First-principles data

Within r²SCAN+SOC, a neutral Al vacancy in Hf2Ti3Al2C3 in R-3m (40-atom cell) is found to have a density of states within about 0.4 eV of the Fermi level of 0.375 states/eV per atom.

LaPt4Ag in F-43m was studied in DFT-PBEsol, where its density of states within about 0.4 eV of the Fermi level equals 0.576 states/eV per atom.

La8CuSn2 in P-1 was studied in HSE03, where its density of states within about 0.4 eV of the Fermi level equals 0.908 states/eV per atom.

A neutral Al vacancy (site 1 of 3) in Ag3ZnAl6 in P-3m1 (40-atom cell) was studied in DFT-HSE06, where its density of states within about 0.4 eV of the Fermi level equals 0.296 states/eV per atom.

Sc substituting for Nb in WC-type NbN in P-6m2 (1 in 18) was studied in DFT-HSE06, where its density of states within about 0.4 eV of the Fermi level equals 0.213 states/eV per atom.

Within DFT-HSE06, Rh4NiSi2 in R-3m is found to have a density of states within about 0.4 eV of the Fermi level of 0.511 states/eV per atom.

A neutral Ca self-interstitial (Ca(i)) in SrCa2Zn2Si2 in R-3m (28-atom cell) was studied in r²SCAN+SOC, where its density of states within about 0.4 eV of the Fermi level equals 0.399 states/eV per atom.

Se-site Cl (ClSe) (site 3 of 3) in ordered TaSe1.5Te0.5 in P-6m2 (1 in 18) was studied in SOGGA, where its density of states within about 0.4 eV of the Fermi level equals 0.722 states/eV per atom.